With r2SCAN+U, we obtain for trigonal YCrWO6 [No. 163] a pressure derivative of the band gap of -8.1 meV/GPa, a theoretical volumetric deformation potential of the energy gap of 1.30 eV, a theoretical hydrostatic deformation potential of the lowest direct gap (dE/d ln V) of 1.64 eV, a slope of ln(magnetic moment) vs. ln(volume) of 0.11 and a bulk modulus (K) of 161 GPa.
Calculations on monoclinic SrSnSiO5 [No. 15] with r²SCAN yield a C46 of 26.5 GPa.
Calculations on tetragonal Ca2NbPt4Ge3 [No. 115] with r²SCAN yield a small-sphere absorption in water over the 400–700 nm range of 15 μm²/μm³ and a small-sphere absorption in water over the 700–1350 nm range of 6.5 μm²/μm³.
Calculations on rhombohedral KLuTe2 [No. 166] with r2SCAN shifted to the HSE06 gap+SOC yield a theoretical excess of the optical onset over the energy gap of 1.14 eV, a threshold energy for direct absorption of 10 per micrometer of 2.98 eV, a direct absorption coefficient at 589 nm of 0.00 per μm and an ideal solar cell efficiency for a 0.5 μm thick absorber with direct absorption only of 3.7 %.
Calculations on orthorhombic Mg8NiIn2 [No. 71] with r²SCAN yield a mean atomic volume of 21 A^3/atom.
Calculations on trigonal Cs2SeF6 [No. 164] with r²SCAN yield a G-modulus of 11.8 GPa, a Young's modulus E of 30.5 GPa, a Poisson ratio (ν) of 0.29, a ρ_calc of 4.45 g/cc, a bulk modulus (K) of 23.7 GPa and a universal anisotropy factor AU of 0.46.
Calculations on rhombohedral ZrV(PO4)3 [No. 161] with r²SCAN yield an in-plane (ab) hole effective mass of 6.3 mₑ and a mh* along c of 4.9 mₑ.
With r2SCAN+rVV10, we obtain for Ca6Bi3O [Cmc21] an average net Bader charge per Ca atom of 1.38 e, an average net Bader charge per Bi atom of -2.24 e and an average net Bader charge per O atom of -1.59 e.
Calculations on tetragonal Zr3RuZn2 [No. 123] with r²SCAN yield a mean atomic volume of 18 A^3/atom.
With r²SCAN, we obtain for tetragonal HfPd4Zn2Ga [No. 123] a CIE L* of 70, a redness (a*) of 3, a CIELAB b* (+ yellow, − blue) of -5 and a CIELAB chroma C* of 6.
Calculations on rhombohedral La8GeBi3Te4 [No. 166] with r2SCAN+rVV10 yield a G-modulus of 31.3 GPa, a Young's modulus E of 79.4 GPa, a Poisson ratio (ν) of 0.27, a ρ_calc of 6.99 g/cc, a bulk modulus (K) of 56.8 GPa and a universal anisotropy factor AU of 2.0.
Calculations on monoclinic C2H3AgN4 [No. 15] with HSE yield a theoretical lowest direct bandgap of 4.89 eV and a theoretical SOC-corrected band gap of 4.85 eV.
Calculations on orthorhombic BaAg2ZrS4 [No. 23] with r2SCAN+rVV10 yield a 4d-projected electron count per Ag site in the occupied bands of 9.8, an occupied Ag 4d band center relative to the valence band maximum of -4.45 eV, a 5p-projected electron count per Ba site in the occupied bands of 6.0, an occupied Ba 5p band center relative to the valence band maximum of -13.56 eV, a 4d-projected electron count per Zr site in the occupied bands of 2.7 and a 3p-projected electron count per S site in the occupied bands of 4.9.
With r²SCAN, we obtain for trigonal TiSnGeO6 [No. 163] a magnitude of CQ(O) of 5.30 MHz and a max. NQR freq. (O) of 1.43 MHz.
With r2SCAN+rVV10, we obtain for triclinic C6H3ClF5N [No. 2] a mn* at 21° to the bc-plane normal of 0.63 mₑ, an electron effective mass me* at 9° to [1−11] of 0.80 mₑ and an electron effective mass me* at 21° to [1−1−1] of 0.88 mₑ.
With r²SCAN, we obtain for tetragonal ordered YIn0.5Ga0.5 [No. 123] a 4d-projected electron count per Y site in the occupied bands of 2.1, an occupied Y 4d band center relative to the Fermi level of -2.10 eV, a 5s-projected electron count per In site in the occupied bands of 1.1, an occupied In 5s band center relative to the Fermi level of -5.84 eV, a 5p-projected electron count per In site in the occupied bands of 2.2 and an occupied In 5p band center relative to the Fermi level of -2.25 eV.